When orthorhombic Mg6GaBi (Amm2) is calculated with r²SCAN, the reflectance (450 nm) is 82 %, the reflectance (550 nm) is 82 %, the reflectance (633 nm) is 81 % and the reflectance (650 nm) is 80 %.